Computed values

r2SCAN predicts that SrCu3Si2 (P6_3/mmc) has a lattice parameter a of 4.030 angstrom, a lattice parameter c of 14.39 angstrom, a density of 5.487 g cm⁻³, a mean nearest-neighbour distance of 2.528 angstrom and a minimum nearest-neighbour distance of 2.357 angstrom.
r2SCAN gives Sb substituting for P in Ni8In2P (P4/mmm) (1 in 4) a lattice parameter a of 3.713 angstrom, a lattice parameter c of 10.06 angstrom, a ⟨d⟩ from the doped site to its 8 NNs of 2.433 angstrom and a ΔV_atom/V_atom of 2.491 %.
r2SCAN gives Zr4NbGa3 (I4/mcm) a lattice parameter a of 10.77 angstrom, a lattice parameter c of 5.305 angstrom, a density of 7.194 g cm⁻³, a mean nearest-neighbour distance of 2.777 angstrom and an average bond length from Nb to its 6 closest atoms of 2.719 angstrom.
r²SCAN+D3(BJ) predicts that Cl_{Te} in ZrNbSe2Te2 (P2/m) (1/8 substitution) has a lattice parameter a of 6.397 angstrom, a b of 3.698 angstrom, a lattice parameter c of 6.617 angstrom, a ⟨d⟩ from the doped site to its 3 NNs of 2.691 angstrom and a ΔV_atom/V_atom of -0.469 %.
r2SCAN predicts that B_{C} (site 2 of 3) in Nb8C3N5 (Amm2) (1/6 substitution) has a lattice parameter a of 3.000 angstrom, a b of 11.46 angstrom, a lattice parameter c of 10.39 angstrom, a ⟨d⟩ from the doped site to its 6 NNs of 2.256 angstrom and a ΔV_atom/V_atom of 0.689 %.
r2SCAN gives Te_{Al} in Sr2AlNbO6 (Fm-3m) (1/4 substitution) a lattice parameter a of 7.902 angstrom, a ⟨d⟩ from the doped site to its 6 NNs of 2.086 angstrom and a ΔV_atom/V_atom of 4.478 %.
r²SCAN+rVV10 predicts that Ag2WSe4 (I-42m) has a lattice parameter a of 5.991 angstrom, a lattice parameter c of 10.38 angstrom, a density of 6.379 g cm⁻³, a mean nearest-neighbour distance of 2.439 angstrom and an average layer spacing d_avg of 5.188 angstrom.
r2SCAN gives PtAu (P4/nmm) a lattice parameter a of 2.818 angstrom and a lattice parameter c of 8.235 angstrom.
r2SCAN gives Zn2Cr3AlSe8 (R-3m) a lattice parameter a of 7.462 angstrom and a lattice parameter c of 18.25 angstrom.
PBEsol gives Fe2Ir4GaAl (P4/mmm) a lattice parameter a of 4.228 angstrom and a lattice parameter c of 5.981 angstrom.
r2SCAN gives Zr substituting for Ti in TiTaGe (P31m) (1 in 9) a lattice parameter a of 6.921 angstrom, a lattice parameter c of 3.590 angstrom, a ⟨d⟩ from the doped site to its 12 NNs of 2.918 angstrom and a ΔV_atom/V_atom of 1.589 %.
r2SCAN gives Ti4MoC5 (R-3m) a lattice parameter a of 3.055 angstrom and a lattice parameter c of 37.66 angstrom.
HSE06 gives MgCu2GeS3Se (Cm) a lattice parameter a of 7.809 angstrom, a b of 7.782 angstrom, a lattice parameter c of 6.578 angstrom, a density of 4.098 g cm⁻³, a mean nearest-neighbour distance of 2.298 angstrom and an average bond length from Ge to its 4 closest atoms of 2.268 angstrom.
PBEsol predicts that Ta_{Cm} in CmO2 (Fm-3m) (1/8 substitution) has a lattice parameter a of 5.314 angstrom, a ⟨d⟩ from the doped site to its 8 NNs of 2.136 angstrom and a ΔV_atom/V_atom of -2.453 %.
r2SCAN gives H_{O} in B3 ZnO (1/16 substitution) a lattice parameter a of 4.570 angstrom, a ⟨d⟩ from the doped site to its 4 NNs of 2.021 angstrom and a ΔV_atom/V_atom of 0.489 %.
PBEsol predicts that Si substituting for Ge in PuGe3 (Pm-3m) (8.33% Si) (remark: not the ground state) has a lattice parameter a of 4.170 angstrom, a ⟨d⟩ from the doped site to its 12 NNs of 2.930 angstrom and a ΔV_atom/V_atom of -0.960 %.